Crystal  Space group  System  Functional  Remark  Result
cubic Sc2 Se4 Zn1  Fd-3m  -  HSEsol  -  magnetization M 0.00 Bohr magnetons per atom
monoclinic ordered CuBSe0.5S1.5  C2  temperature: 300  HSE  -  phonon thermal conductivity in the direction of highest conductivity at room temperature from HSE06 Boltzmann transport calculations 8.82 W/(m K); average lattice thermal conductivity without isotope scattering at room temperature from the Boltzmann transport equation using HSE06 8.27 W/(m K); four-phonon scattering fraction for heat-carrying phonons at room temperature (BTE, HSE06) 8.0 %; phonon mean-free-path at a normalised accumulated thermal conductivity of 0.5 at room temperature (Peierls–Boltzmann equation, HSE06) 179.8 nm; lattice thermal conductivity along the a axis at room temperature from the Boltzmann transport equation with HSE06 8.82 W/(m K); κ_lat along the b axis at room temperature from the phonon Boltzmann equation in HSE06 7.03 W/(m K)
orthorhombic Ba1 Mg1 P2 Sr1  Cmc2_1  -  TASK  -  theoretical TASK lowest direct band gap minus fundamental band gap 0.18 eV
wolframite-type GaTaO4  P2/c  -  r²SCAN  -  BTE-calculated LTC along the a axis at room temperature using r2SCAN 10.02 W/(m K); phonon thermal conductivity along b at room temperature from r²SCAN Boltzmann transport calculations 6.74 W/(m K); κ_L,c(300 K) from DFT (r2SCAN) + phonon BTE 11.57 W/(m K); phonon MFP at 50% of cumulative κ_L at room temperature from the Boltzmann transport equation with r2SCAN 40.7 nm; isotope-pure κ_ph at room temperature, averaged over directions (BTE, r2SCAN) 9.47 W/(m K); r2SCAN BTE 4ph share of heat-carrying phonon scattering at room temperature 3.5 %
LaCu2Sb2  Cmcm  (151) surface  r2SCAN+rVV10  -  E_vac − E_F 4.20 eV
Ca3BN3  P4/mmm  -  DD-RSH-CAM  -  theoretical band-gap energy 1.76 eV
monoclinic LiOH·H2O  C2/m  -  HSE  -  theoretical minimum direct band gap 6.79 eV
triclinic O13 Ra1 Zr6  P-1  -  r2SCANh  -  ΔE_f -3.64 eV atom⁻¹
monoclinic Cs2 Mg2 Te3  C2/m  -  r2SCAN+rVV10 with independent particles and HSE06's gap, where absorption reaches 1 per μm  by direct transitions alone, 0.73 eV above the indirect gap  optical absorption edge taken at α = 1 μm⁻¹ 3.27 eV
orthorhombic Ge6 Mg1 Mn6  Cmmm  -  r²SCAN  -  volume 15.1 Å³ per atom
hexagonal N1 Pb1 Zr2  P6_3/mmc  -  r²SCAN  -  ρ(300 K) 20.4 μΩ·cm
trigonal Ga1 Ge1 O3  P-31m  -  r²SCAN  without LO-TO splitting  highest phonon wavenumber at q = 0 (without LO–TO splitting) 797 cm^-1